PBEsol+D3(BJ) run on trigonal InGa3SeS3 (No. 156), arsenic replacing selenium (As_Se), 1/4 substitution (remark: doubtful) finished: cell spin magnetic moment = 0.296 Bohr magnetons, maximum spin magnetic moment on a single atom = 0.029 Bohr magnetons
vdW-DF-C09 run on graphite (C) (No. 194), neutral monovacancy (Va_C) (site 1 of 2), 48-site supercell (remark: doubtful) finished: cell spin magnetic moment = 0.499 Bohr magnetons, maximum spin magnetic moment on a single atom = 0.114 Bohr magnetons